Calculations on monoclinic B2SbAs (space group Cm) (Cm-ordered, unlike-pair fraction 56%) with LDA (remark: doubtful: it includes the strain energy of another functional's geometry) yield a ΔE relative to the Cm ordered structure (44% unlike pairs) of -10.52 meV/atom. With SCAN, we obtain for monoclinic Zn2SSe (space group Cm) (remark: doubtful: it includes the strain energy of another functional's geometry) a ΔE relative to the Cm ordered structure (44% unlike pairs) of 1.256 meV/atom.